Calculated properties

At the r²SCAN level, TaSe4 [P4/mcc, #124] shows a lightness in the CIE L*a*b* color space of 67, a colour parameter a* of 2, a CIELAB b* (+ yellow, − blue) of -3 and a CIELAB chroma C* of 3.
According to r²SCAN, BaPtIn2Sn [I4mm, #107] has a 11 component of the elastic stiffness tensor in Voigt notation of 97.5 GPa, a 12 component of the elastic stiffness tensor in Voigt notation of 30.2 GPa, a 13 component of the elastic stiffness tensor in Voigt notation of 52.5 GPa, a 33 component of the elastic stiffness tensor in Voigt notation of 97.6 GPa, a 44 component of the elastic stiffness tensor in Voigt notation of 24.7 GPa and a 66 component of the elastic stiffness tensor in Voigt notation of 27.5 GPa.
At the r2SCAN+U level, NiSnTeO6 [P-31c, #163] shows an electric field gradient V_zz at Ni of -0.088 ×10²¹ V/m², a quadrupole asymmetry parameter for nickel of 0.00, an absolute value of the nuclear quadrupole coupling constant of nickel of 0.345 MHz, a highest pure quadrupole resonance frequency of nickel of 0.172 MHz, an electric field gradient V_zz at Sn of -0.60 ×10²¹ V/m² and a quadrupole asymmetry parameter for tin of 0.00.
According to r²SCAN, Pd4Pt3Zn2 [C2/m, #12] has a ħω_p of 4.19 eV, a square root of the mean-square Fermi velocity of 3.34 ×10⁵ m/s, a ρ_0 × λ of 10.6 ×10⁻¹⁶ Ω m², a min. plasma freq. of 2.90 eV, a Drude plasma energy (maximum over directions) of 4.84 eV and a product of resistivity and electron mean free path along the most favourable axis of 7.98 ×10⁻¹⁶ Ω m².
At the r²SCAN level, Hf3Co2Si3 [Cmcm, #63] shows a resistivity–mean free path product along the worst axis of 34.0 ×10⁻¹⁶ Ω m² and a spin polarisation of the current of 16 %.
According to r²SCAN, BaOsF6 [R-3, #148] has a valence band effective density of states N_v at 300 K of 2e+21 per cm³ and a ΔE to VB top of opposite spin of 0.67 eV.
According to r²SCAN, CaSc5Zn6 [Immm, #71] has a Re(ε) at 633 nm of 0.64 and a dielectric loss factor ε″ at 633 nm wavelength of 16.
According to r²SCAN, CsRb(BH4)2 [R-3m, #166] has an average Bader volume of Cs of 38.4 Å^3, an average Bader volume of Rb of 28.8 Å^3, an average Bader volume of B of 4.2 Å^3 and an average Bader volume of H of 12.2 Å^3.